| Formula | Case | Method | Remark | Initial-state O 1s binding-energy shift (relative to its element's mean in the defect-free film) [eV] | Initial-state O 1s binding-energy shift (relative to the same atom without the defect) [eV] |
|---|---|---|---|---|---|
| InGaZnO4 in the amorphous phase | O atom (bonded to 2 In and 1 Ga; to 3 In and 1 Ga without the defect; 3.82 Å from the defect) at interstitial H (charge -1; as a hydroxyl; nearest metals Ga at 2.2 Å, Ga at 2.5 Å, Ga at 2.7 Å, Zn at 2.8 Å and In at 3.0 Å) | DFT (r2SCAN) | not checked against measurements; a learned potential made the glass; metals trap two of the electrons, and in HSE06 such forms are almost never as stable as charge +1; includes a lasting rearrangement of the glass; without the cell's charged background, about 0.2 eV higher per unit of positive charge; with the core hole its sign may differ | -0.28 | -0.57 |